Formula; Symmetry; System; Method; E_f [eV per atom]; expt.
Zn7Ge(SH)16; #5; -; r2SCAN; -0.43; -
Ir3Si; #127; no spin; r2SCAN; -0.39; Ir3Si (I4/mcm): formation enthalpy = -36.7 kcal/mol (298 K)
La3Fe4Si2B2I; I-4m2; -; r2SCAN; -0.47; -
CaIn2Pb4; #2; -; r2SCAN; -0.18; -
Ta3Au2C2; #166; -; r2SCAN; -0.50; -
Ca4Lu2O7; P-1; -; r2SCAN; -3.40; -
TbPtGa; #62; -; r2SCAN; -1.22; -
Rh3Au3Zn4; #51; -; r2SCAN; -0.30; -
KSrCaNF2; P21/m; -; r2SCAN; -2.41; -
Y8AgIn7O24; P-1; -; r²SCANh; -2.70; -
PtGe2Si3As2; #2; -; r²SCAN+rVV10; -0.19; -
Cs3SbO4; #62; -; r²SCAN+rVV10; -1.77; -